First-principles data

Ag at the Σ9 (221)[1-10] symmetric tilt grain boundary in bcc Mo, substituting for Mo, 3.36 solute atoms per nm² / LAK + Landauer transport (remark: the same calculation in r2SCAN missed its lab check on pure metals' clean boundaries; may not be converged) / RA_doped − RA_clean 0.026 fΩ m² / area-normalized resistance 0.970 fΩ m² / ⟨R⟩, average electron reflection probability 52.7 % / area-normalized Landauer conductance 0.5436 ×10¹⁵ S/m²
N at the (11$\bar{2}$3)[1$\bar{1}$00] symmetric tilt boundary in hexagonal close-packed Ru, interstitial, 3.63 solute atoms per nm² / r2SCAN + Landauer transport (remark: this method missed its lab check on pure metals' clean boundaries; may not be converged) / RA_doped − RA_clean -0.017 fΩ m² / area-normalized resistance 0.632 fΩ m² / ⟨R⟩, average electron reflection probability 52.4 % / area-normalized Landauer conductance 0.8291 ×10¹⁵ S/m²
Zn at the Σ9 (221)[1-10] symmetric tilt grain boundary in fcc Cu, substituting for Cu, 5.21 solute atoms per nm² / r2SCAN + Landauer transport (remark: this method missed its lab check on pure metals' clean boundaries; may not be converged) / RA_doped − RA_clean 0.017 fΩ m² / area-normalized resistance 0.267 fΩ m² / ⟨R⟩, average electron reflection probability 23.3 % / area-normalized Landauer conductance 0.8739 ×10¹⁵ S/m²